{"formula": "indium gallium telluride (InGa2Te4)", "sg": "#121", "xc": "PET-OMAD-S (machine-learned potential)", "remark": "doubtful: it relaxed to a cell whose proportions differ from the given one's by over 8%; without LO-TO splitting", "highest Γ-point phonon frequency [cm⁻¹]": 188}
{"formula": "KCaAs", "sg": "P4/nmm", "xc": "DFT (PBEsol)", "remark": "without LO-TO splitting", "highest Γ-point phonon frequency [cm⁻¹]": 228}
{"formula": "Ag2CdGeSe2Te2", "sg": "#42", "xc": "DFT (r2SCAN)", "remark": "without LO-TO splitting", "highest Γ-point phonon frequency [cm⁻¹]": 242}
{"formula": "Ti4TaRu5", "sg": "P4/mmm", "xc": "DFT (PBEsol)", "remark": "without LO-TO splitting", "highest Γ-point phonon frequency [cm⁻¹]": 357}
{"formula": "intermetallic IrCo2AgAl4", "sg": "#166", "xc": "SevenNet-l3i5 (machine-learned potential)", "remark": "without LO-TO splitting", "highest Γ-point phonon frequency [cm⁻¹]": 337}
{"formula": "TaPt2Se3Te3", "sg": "Cm", "xc": "MACE-MPA-0 (machine-learned potential)", "remark": "without LO-TO splitting", "highest Γ-point phonon frequency [cm⁻¹]": 239}
{"formula": "Ta7Ir6", "sg": "R-3m", "xc": "DFT (PBEsol)", "remark": "without LO-TO splitting", "highest Γ-point phonon frequency [cm⁻¹]": 264}
{"formula": "Ca2MnI6", "sg": "P-31m", "xc": "rVV10", "remark": "without LO-TO splitting", "highest Γ-point phonon frequency [cm⁻¹]": 197}
{"formula": "Sc3GeTe2", "sg": "#70", "xc": "DFT (PBEsol)", "remark": "without LO-TO splitting", "highest Γ-point phonon frequency [cm⁻¹]": 244}
{"formula": "Sb2Te3", "sg": "Fdd2", "xc": "PET-MAD-S 1.6 (machine-learned potential)", "remark": "without LO-TO splitting", "highest Γ-point phonon frequency [cm⁻¹]": 165, "measured": "Sb2Te3 (rhombohedral): highest zone-centre phonon = 165 cm⁻¹ (A1g mode)"}
{"formula": "scandium silver telluride (Sc6AgTe2)", "sg": "#189", "xc": "DFT (PBEsol)", "remark": "without LO-TO splitting", "highest Γ-point phonon frequency [cm⁻¹]": 232}
{"formula": "La2AsTe", "sg": "#123", "xc": "DFT (PBEsol)", "remark": "without LO-TO splitting", "highest Γ-point phonon frequency [cm⁻¹]": 179}
{"formula": "Ti4WMn5", "sg": "P4/mmm", "xc": "MACE-MPA-0 (machine-learned potential)", "remark": "without LO-TO splitting", "highest Γ-point phonon frequency [cm⁻¹]": 287}
{"formula": "barium copper oxide (Ba3Cu2O6)", "sg": "#139", "xc": "DFT (PBEsol)", "remark": "without LO-TO splitting", "highest Γ-point phonon frequency [cm⁻¹]": 432}
{"formula": "platinum nickel fluoride (PtNiF2)", "sg": "#166", "xc": "DFT (PBEsol)", "remark": "without LO-TO splitting", "highest Γ-point phonon frequency [cm⁻¹]": 491}
{"formula": "yttrium gold germanide (Y3Au2Ge4)", "sg": "#12", "xc": "DFT (PBEsol)", "remark": "without LO-TO splitting", "highest Γ-point phonon frequency [cm⁻¹]": 257}
{"formula": "MgTaNi2", "sg": "P4/mmm", "xc": "PET-OMat-S (machine-learned potential)", "remark": "without LO-TO splitting", "highest Γ-point phonon frequency [cm⁻¹]": 267}
{"formula": "HfCuZn", "sg": "P-62m", "xc": "PET-OMAD-S (machine-learned potential)", "remark": "without LO-TO splitting", "highest Γ-point phonon frequency [cm⁻¹]": 226}
{"formula": "intermetallic Mg2Y3Ag", "sg": "#123", "xc": "DFT (PBEsol)", "remark": "without LO-TO splitting", "highest Γ-point phonon frequency [cm⁻¹]": 230}
{"formula": "Zr6B2CS3", "sg": "#12", "xc": "DFT (PBEsol)", "remark": "without LO-TO splitting", "highest Γ-point phonon frequency [cm⁻¹]": 570}
{"formula": "intermetallic Ru3Rh", "sg": "#44", "xc": "MACE-MPA-0 (machine-learned potential)", "remark": "without LO-TO splitting", "highest Γ-point phonon frequency [cm⁻¹]": 228}
{"formula": "intermetallic Fe2CoPdNi2", "sg": "#12", "xc": "EAM (force field)", "remark": "without LO-TO splitting", "highest Γ-point phonon frequency [cm⁻¹]": 287}
{"formula": "In3Al2AsSb4", "sg": "I-4m2", "xc": "PET-MAD-S 1.6 (machine-learned potential)", "remark": "without LO-TO splitting", "highest Γ-point phonon frequency [cm⁻¹]": 327}
{"formula": "InAl2P2Sb", "sg": "#119", "xc": "DFT (PBEsol)", "remark": "without LO-TO splitting", "highest Γ-point phonon frequency [cm⁻¹]": 394}